Within DFT-r2SCAN, AlGeLa$_{3}$ (C2/m) is found to have a spontaneous magnetization of 0.078 T and a spin polarization of the density of states at the Fermi level of 48 %.